r²SCAN predicts that Zn2GaO2N [Cmc21] (partner: Ag(111), face: (1 1 0)) has a r2SCAN work of adhesion to Ag(111) of 0.76 J/m² and an adhesion-to-cohesion ratio for contact with silver (111) at the r²SCAN level of 0.42.